IrNbSi (Pnma) | DFT-r2SCAN | computed band-gap energy: 0.00 eV
SnCdLa$_2$O$_6$ (P2$_1$/c) | DFT-HSE06 | computed min. direct gap: 4.20 eV | computed E$_g$ (with SOC): 4.19 eV
silver(I) tricyanomethanide (Ima2) | DFT-r2SCAN | formation energy from the elements: 0.50 eV per atom
niobium(III) nitride (P$\bar{6}$2m) | DFT-r2SCAN | net magnetic moment μ: 0.00 μB/atom
Cu2ZnTiSe4 (I-4), temperature: 300 | Boltzmann equation in PET-MAD, on a structure that the potential relaxed and DFT didn't | mean lattice thermal conductivity κ$_L$ at room temperature (BTE, machine learning potential): 3.47 W/m·K | lattice contribution to the thermal conductivity at room temperature, maximum over all directions (Boltzmann transport, machine-learnt potential): 3.49 W/m·K | lattice contribution to the thermal conductivity at room temperature, minimized over direction (Boltzmann equation, ML interatomic potential): 3.46 W/m·K | ratio of largest to smallest principal lattice thermal conductivity at room temperature from the phonon Boltzmann equation with a machine-learnt potential: 1.01 | mean lattice contribution to the thermal conductivity at room temperature with all elements monoisotopic (Boltzmann equation, machine-learnt potential): 3.50 W/m·K | mean ratio of phonon linewidth to phonon frequency at room temperature from the Boltzmann equation with MLIP force constants: 3.1 %
PtCa (Pm$\bar{3}$m) | r2SCAN, from the optical spectrum | ω$_p$,intra: 4.16 eV
Bi$_7$PdNa$_8$Sb$_2$ (Cmmm) | r2SCAN+rVV10 | volume per atom: 26.5 Å³/atom
KCs$_3$HBr$_5$ (P4mm) | r2SCAN+rVV10 | crystal density: 3.94 g/cm³ | energy relative to competing phases: 39 meV per atom | cohesive energy per atom: 2.96 eV per atom
VFe$_2$Si (Fm$\bar{3}$m) | DFT-r2SCAN | majority-minus-minority spin polarisation of the current: 0.0 % | ħω_p (minimum over directions): 3.47 eV | maximum plasma frequency over all directions: 4.38 eV | resistivity–mean free path product: 14.6 10⁻¹⁶ Ω m² | ρλ figure of merit along the optimum axis: 11.4 10⁻¹⁶ Ω m² | ρλ figure of merit along the least favorable axis: 16.9 10⁻¹⁶ Ω m²
Y$_3$CaTe$_4$ (Pm$\bar{3}$m) | DFT-r2SCAN | formation energy from the elements: -1.61 eV per atom
Al$_2$Zn (Pnma) | DFT-r2SCAN | net magnetic moment μ: 0.00 μB/atom
Mg3Hf2Zr (P-3m1) | DFT-PBEsol | net magnetic moment μ: 0.00 μB/atom